First-principles data

optB88-vdW gives Pb3O4 (space group P4_2/mbc, no. 135) (remark: doubtful) a direction-averaged hole mass m_h (harmonic mean) of 1.138 m₀.